Calculated properties

| crystal | space group | system | functional | remark | result |
|---|---|---|---|---|---|
| Σ9 (552)/(-1-12)[1-10] asymmetric tilt grain boundary in CsCl-type NiAl | - | - | r²SCAN | not checked against measurements; the cut leaves faces that lie above the crystal's plain ones; may depend on the cell's size | work of separation (W_sep) 3.31 J/m2 |
| TiSi2 | Fddd | C54 structure, axes b < a < c, in compression along [010], other stresses relaxed | r²SCAN | past the first instability in r2SCAN | relative volume change at 14% compressive strain -7.6 %; relative volume change at 14.6% compressive strain -7.3 %; relative volume change at 15.3% compressive strain -7.1 %; relative volume change at 15.6% compressive strain -6.9 %; relative volume change at 16% compressive strain -6.4 % |
| dissociation of adsorbed H2O into adsorbed OH and H on O-precovered Rh(111) (7.9 O atoms per nm²) | - | 1.01 nm² cell | optB88-vdW//rev-vdW-DF2 | the same calculation in rev-vdW-DF2 missed its lab check on clean surfaces' barriers; the layer rearranges into a higher form than its reference, and a lower one may exist; the barrier may be too high, as the path starts above the reactants' lowest state; the search may have missed a lower arrangement of the layer | E_TS − E_IS, with the adsorbed reactant as initial state 2.11 eV; activation barrier for the back reaction starting from separately adsorbed products 1.04 eV |
| dissociative ionization of gaseous SnF(OH) to SnF⁺ + OH + 2e⁻ by electron impact | - | - | ωB97M-V//ωB97X-D3(BJ) | not checked against measurements | thermodynamic threshold (T = 0 K) 11.33 eV |
| the gas-phase dissociative electron attachment e⁻ + AsH2(NHMe) → AsH2⁻ + NHMe | - | - | r2SCAN-D4//ωB97X-D3(BJ) | not checked against measurements | thermodynamic threshold (T = 0 K) 1.12 eV |
| monoclinic O2Zr | P2_1/c, No. 14 | Ru-for-Zr substitution, net spin 3 μB at charge +1 and 2 μB at charge 0 | r²SCAN | from an extrapolated curve; such barriers missed their lab check, and real ones can be far lower | classical activation energy for electron capture at charge +1, from the CC diagram 1.26 eV |
| reduced-density amorphous InGaZnO4 (ρ = 5.24 g cm⁻³) | - | In atom (bonded to 5 O; to 4 O without the defect; 3.27 Å from the defect) at an O vacancy (charge 0; the missing O was bonded to 3 In and 1 Zn; nearest metals In at 1.5 Å, In at 2.0 Å, Zn at 2.8 Å, In at 2.8 Å and In at 3.3 Å) | r²SCAN | such values missed their lab check, which had only other elements; a learned potential made the glass | ¹¹⁵In NMR quadrupolar coupling parameter C_Q 212 MHz; electric-field-gradient (EFG) asymmetry η 0.75 |
| Mo(NH2)(CO)3 adsorbed on Mo/N-terminated β-Mo2N(001) | - | - | r2SCAN+rVV10//rev-vdW-DF2 | the same calculation in rev-vdW-DF2 missed its lab check | reaction energy of formation from solid molybdenum and the gases CH4, H2O, NH3 and H2 3.13 eV |
| gas-phase reaction SnCl2(SMe2) → SnCl2 + Me2S | - | - | PBE0-D3(BJ) | - | R(Sn-S_LG) in the reactant, LG = leaving group 2.772 Å; total bond order to the leaving ligand (Wiberg-Mayer analysis) 0.49; reciprocal of the compliance constant of the bond that breaks 49 N/m; Q_Bader(L), L = leaving ligand, reactant geometry 0.16 e; D_e (frozen fragment geometries) 99 kJ/mol |
| an O vacancy near the interface of amorphous HfO2 on amorphous In2O3 | - | 4.2 Å into the amorphous In2O3 from interface 2, at a site bonded to 4 In | HISS | one site in one model; one charge is only metastable; the defect moves or rebonds away from this site; not converged with the cell's size; a lower structure may be missing; the same calculation in HSE06 missed its lab check | trap energy E_T − E_V for the +2/0 transition, with respect to the a-In2O3 valence band 4.16 eV |
| gaseous MoF5(NHtBu) | - | name: (tert-butylamido)pentafluoromolybdenum | ωB97X-D3(BJ) | - | minimum Mo–F distance between central atom and ligand 1.829 Å; maximum Mo–F distance (central atom to ligand) 1.849 Å; R_Mo–N 1.897 Å; smallest angle subtended at molybdenum by two bonded fluorine atoms 85 deg; max. bond angle F-Mo-F 168 deg; narrowest F–Mo–N angle 79 deg |
| polar orthorhombic (Pca21) HfO2 with Gd on 12.5% of the cation sites and compensating vacancies on 3.12% of the O sites | - | stress-free, one quasi-random Hf28Gd4O62 cell, uniform polarization reversal with oxygen crossing the cation planes, through Pbcm | HSE06 on r2SCAN+rVV10 geometries | not checked against measurements | energy barrier to polarisation reversal, ΔE_b 202.0 meV per formula unit |
| free-standing (011) slab of polar orthorhombic (Pca21) Hf0.5Zr0.5O2 with 8 cation layers | - | polar axis c, Hf and Zr in alternate planes, with 2 × (OH⁻ added on the positive face and H⁺ added on the negative face) per 37 Å² cell | HSE06 on r2SCAN+rVV10 geometries | not checked against measurements; includes the effect of the field from its faces' net charge | slab energy in excess of the bulk crystal and free H2O at 0 K, divided by the total area of both surfaces 1.061 J/m2; energy measured from the monoclinic (P21/c) bulk and a reservoir of free H2O at 0 K 376.8 meV per cation |
| the gas-phase reaction ZnHI → ZnH + I | - | - | ωB97M(2)//PBE0-D3(BJ) | - | DH_298 (bond dissociation enthalpy) 337.4 kJ/mol |
| β-Si3N4(0001) with surface densities of 6.0 nm⁻² for NH2 and 6.0 nm⁻² for NH | - | band of the scissor of NH2 bonded to Si (2 modes per cell) at the reacting site before the step N-H* + SiMe2(NMe2)2 → N-SiMe(NMe2)2* + CH4, 1.5 nm² cell | rev-vdW-DF2 | not checked against measurements | surface-normal component of the infrared intensity per cell 57 km/mol |
| monoclinic HfO2 | P2_1/c, No. 14 | Au at an interstitial site, net spin 0 μB at charge +1 and 1 μB at charge 0 | HISS | one charge is never the lowest (negative U); this method missed its lab check | (+/0) defect level above the top of the valence band 4.83 eV; (+/0) defect level below the bottom of the conduction band 1.75 eV |
| SiHF2 on δ-Ni2Si(100), Ni-terminated, in the b < a < c axis setting | - | - | rev-vdW-DF2 | - | adsorbate net charge from Bader charge analysis 0.06 e; Δφ on adsorption at 1.05 nm² per adsorbate 0.45 eV; upper end of the adsorbate's harmonic vibrational spectrum 1596 cm-1 |
| amorphous SiO2 surface with an OH density of 4.1 nm⁻² | - | reaction O-H* + WCl5 → O-WCl4* + HCl at a full inhibitor layer of acetic acid (bound by AcOH + OH* → C2H3O2* + H2O; 3.4 per nm²), 1.45 nm² cell, gas at 10 Pa | transition-state theory on optB88-vdW//r2SCAN+rVV10 | not checked against measurements; one patch of a glass that a learned potential made; the slab has a lower form; with estimated vibrations | lg(k/s⁻¹) for the reaction starting from the adsorbed state, 400 °C -6.2 |
| gas-phase reaction Ru(dmae)3 → Ru(dmae)2 + dmae | - | dmae: 2-dimethylaminoethoxo | PBE0-D3(BJ) | not checked against measurements; a ground state's spin is unsure | DH_298 (bond dissociation enthalpy) 235.9 kJ/mol; reaction entropy at 298 K and 1 bar 247 J/(mol K) |
| hydroxylated (001) surface of anatase TiO2 with 4.7 terminal OH groups per nm² | - | C atom (in C3H9Si; bonded to 3 H and Si; one of 3 alike) of the adsorbed product of the step O-H* + SiMe3(NMe2) → O-SiMe3* + HNMe2, coverage 0.78 per nm² | PBEsol ΔSCF on r2SCAN+rVV10 geometries | not checked against measurements; the real surface's full reconstruction is left out; the product may have lower forms | XPS chemical shift of C 1s with respect to C bonded to 3 H and one Si in gaseous (dimethylamino)trimethylsilane -0.56 eV |
| O solute at the Σ13 (510)/[001] symmetrical tilt grain boundary of bcc Mo | - | one solute atom per 0.76 nm² | PBEsol | only its sign in r2SCAN was checked against measurements | Rice-Wang change in cleavage work per impurity atom (negative when embrittling), impurity left in place on cleavage -1.12 eV |
| an isolated pair of neutral Sc and Ti atoms | - | lowest electronic state found, head-on collision, by centre-of-mass energy | scalar-relativistic CCSD(T) | not checked against measurements | minimum interatomic separation R_min in a collision at 1000 eV 0.4864 Å; minimum interatomic separation R_min in a collision at 3000 eV 0.3248 Å |
| AlMeCl2 adsorbed on Si(100)-(2×1), with one OH and one H on each dimer, and every OH on the same side of the row | - | coverage 0.85 per nm², intact | HSE06-D3//r2SCAN+rVV10 | not checked against measurements; counts from the monomer, though the vapour can be largely dimers | ΔE_ads (negative means binding) -1.88 eV |
| layer of adsorbed CH on silicon-terminated NbSi2 (10-12) | - | 1.53 nm² cell | optB88-vdW//rev-vdW-DF2 | not checked against measurements | integral formation energy per adsorbate at 0.7 nm⁻², CH4(g)/H2(g) references 0.71 eV; integral formation energy per adsorbate at 2.0 nm⁻², CH4(g)/H2(g) references 0.73 eV; integral formation energy per adsorbate at 3.9 nm⁻², CH4(g)/H2(g) references 0.93 eV; integral formation energy per adsorbate at 5.9 nm⁻², CH4(g)/H2(g) references 1.04 eV |